Simulation summary

Q: What does HSE06 on r2SCAN+rVV10 geometries give for Be-doped Al$_{0.67}$Sc$_{0.33}$N in the planar-constrained layered hexagonal phase (18.8% cation substitution, compensating vacancies at 6.25% of N sites) (σ = 0, single SQS configuration, Al$_{23}$Sc$_{16}$Be$_{9}$N$_{45}$) (remark: not checked against measurements)?
A: The ΔE$_{VBM}$ with respect to the wurtzite phase (aligned at anion sites) is 0.65 eV and the conduction-band offset relative to the wurtzite phase, aligned at the anions is 0.26 eV.

Task: estimate the HSE06 on r2SCAN+rVV10 geometries result for halite-type Al$_{0.83}$Sc$_{0.17}$N with yttrium replacing 16.7% of the host cations (σ = 0, single SQS configuration, Al$_{32}$Sc$_{8}$Y$_{8}$N$_{48}$) (remark: not checked against measurements).
Answer: ΔE$_{VBM}$ with respect to the wurtzite phase (aligned at anion sites) 0.98 eV and conduction-band offset relative to the wurtzite phase, aligned at the anions -0.99 eV

Q: What does HSE06 on r2SCAN+rVV10 geometries give for sphalerite-type AlN with In occupying 25% of the cation sublattice (σ = 0, single SQS configuration, Al$_{36}$In$_{12}$N$_{48}$) (remark: not checked against measurements)?
A: The ΔE$_{VBM}$ with respect to the wurtzite phase (aligned at anion sites) is 0.02 eV and the conduction-band offset relative to the wurtzite phase, aligned at the anions is -0.20 eV.

Q: What does HSE06 on r2SCAN+rVV10 geometries give for sphalerite-type AlN with Dy occupying 16.7% of the cation sublattice (σ = 0, single SQS configuration, Al$_{40}$Dy$_{8}$N$_{48}$) (remark: not checked against measurements; 4f levels left out)?
A: The ΔE$_{VBM}$ with respect to the wurtzite phase (aligned at anion sites) is -0.05 eV and the conduction-band offset relative to the wurtzite phase, aligned at the anions is -0.61 eV.

Task: estimate the HSE06 on r2SCAN+rVV10 geometries result for sphalerite-type AlN with Cr occupying 25% of the cation sublattice (σ = 0, single SQS configuration, Al$_{36}$Cr$_{12}$N$_{48}$) (remark: not checked against measurements; an electronic state is unsure).
Answer: ΔE$_{VBM}$ with respect to the wurtzite phase (aligned at anion sites) 0.19 eV and conduction-band offset relative to the wurtzite phase, aligned at the anions 0.11 eV

Q: What does HSE06 on r2SCAN+rVV10 geometries give for layered hexagonal (held flat) AlN with Zn on 8.33% of the cation sites and Ti on 8.33% of the cation sites (stress-free, one quasi-random Al40Zn4Ti4N48 cell) (remark: not checked against measurements)?
A: The ΔE$_{VBM}$ with respect to the wurtzite phase (aligned at anion sites) is 0.62 eV and the conduction-band offset relative to the wurtzite phase, aligned at the anions is 0.21 eV.

Task: estimate the HSE06 on r2SCAN+rVV10 geometries result for halite-type AlN with yttrium replacing 50% of the host cations (σ = 0, single SQS configuration, Al$_{24}$Y$_{24}$N$_{48}$) (remark: not checked against measurements).
Answer: ΔE$_{VBM}$ with respect to the wurtzite phase (aligned at anion sites) 0.53 eV and conduction-band offset relative to the wurtzite phase, aligned at the anions -0.41 eV

Task: estimate the HSE06 on r2SCAN+rVV10 geometries result for sphalerite-type AlN with Ga occupying 83.3% of the cation sublattice (σ = 0, single SQS configuration, Ga$_{40}$Al$_{8}$N$_{48}$) (remark: not checked against measurements).
Answer: ΔE$_{VBM}$ with respect to the wurtzite phase (aligned at anion sites) 0.01 eV and conduction-band offset relative to the wurtzite phase, aligned at the anions -0.19 eV

Q: What does HSE06 on r2SCAN+rVV10 geometries give for zinc blende Al0.75Sc0.25N with In on 2.08% of the cation sites (stress-free, one quasi-random Al35Sc12InN48 cell) (remark: not checked against measurements)?
A: The ΔE$_{VBM}$ with respect to the wurtzite phase (aligned at anion sites) is -0.16 eV and the conduction-band offset relative to the wurtzite phase, aligned at the anions is -0.83 eV.

Task: estimate the HSE06 on r2SCAN+rVV10 geometries result for Mg/Mo co-substituted AlN in the layered hexagonal phase, kept flat, with cation-site fractions of 12.5% and 4.17%, respectively (σ = 0, single SQS configuration, Al$_{40}$Mg$_{6}$Mo$_{2}$N$_{48}$) (remark: not checked against measurements).
Answer: ΔE$_{VBM}$ with respect to the wurtzite phase (aligned at anion sites) 0.49 eV and conduction-band offset relative to the wurtzite phase, aligned at the anions -0.07 eV

Q: What does HSE06 on r2SCAN+rVV10 geometries give for layered hexagonal (held flat) AlN with Sc on 50% of the cation sites, with the dopants filling adjacent basal planes in turn (stress-free, Al24Sc24N48 cell) (remark: not checked against measurements)?
A: The ΔE$_{VBM}$ with respect to the wurtzite phase (aligned at anion sites) is 0.93 eV and the conduction-band offset relative to the wurtzite phase, aligned at the anions is -0.41 eV.

Q: What does HSE06 on r2SCAN+rVV10 geometries give for layered hexagonal (held flat) AlN with Ge on 6.25% of the cation sites and compensating vacancies on 2.08% of the cation sites (stress-free, one quasi-random Al44Ge3N48 cell) (remark: not checked against measurements)?
A: The ΔE$_{VBM}$ with respect to the wurtzite phase (aligned at anion sites) is -0.13 eV and the conduction-band offset relative to the wurtzite phase, aligned at the anions is 0.13 eV.

Q: What does HSE06 on r2SCAN+rVV10 geometries give for halite-type GaN with boron replacing 4.17% of the host cations (σ = 0, single SQS configuration, Ga$_{46}$B$_{2}$N$_{48}$) (remark: not checked against measurements)?
A: The ΔE$_{VBM}$ with respect to the wurtzite phase (aligned at anion sites) is 0.13 eV and the conduction-band offset relative to the wurtzite phase, aligned at the anions is -0.98 eV.

Task: estimate the HSE06 on r2SCAN+rVV10 geometries result for layered hexagonal GaN doped with 41.7 cat% Y, held flat (σ = 0, single SQS configuration, Ga$_{28}$Y$_{20}$N$_{48}$) (remark: not checked against measurements).
Answer: ΔE$_{VBM}$ with respect to the wurtzite phase (aligned at anion sites) 0.59 eV and conduction-band offset relative to the wurtzite phase, aligned at the anions -0.02 eV

Task: estimate the HSE06 on r2SCAN+rVV10 geometries result for sphalerite-type AlN with Sc occupying 25% of the cation sublattice (σ = 0, single SQS configuration, Al$_{36}$Sc$_{12}$N$_{48}$) (remark: not checked against measurements).
Answer: ΔE$_{VBM}$ with respect to the wurtzite phase (aligned at anion sites) -0.19 eV and conduction-band offset relative to the wurtzite phase, aligned at the anions -0.76 eV

Q: What does HSE06 on r2SCAN+rVV10 geometries give for sphalerite-type AlN with La occupying 16.7% of the cation sublattice (σ = 0, single SQS configuration, Al$_{40}$La$_{8}$N$_{48}$) (remark: not checked against measurements)?
A: The ΔE$_{VBM}$ with respect to the wurtzite phase (aligned at anion sites) is -0.27 eV and the conduction-band offset relative to the wurtzite phase, aligned at the anions is 0.08 eV.